Calculated properties

MnCoPdNi in Pmmm, +0.5% biaxial strain in the (001) plane by DFT (LDA) → net magnetization 1.3 Bohr magnetons per atom
trigonal Mg2SiO4 in No. 164 by DFT-r2SCAN (remark: doubtful: it includes the strain energy of another functional's geometry) → structural energy difference relative to the I4/mmm form -48.65 meV per atom
TiWSi in P3m1 by DFT-PBEsol → V/N 16 Å^3/atom
orthorhombic ordered Ge1.5Si1.5N4 in No. 44 by DFT-PBE → V/N 9 Å^3/atom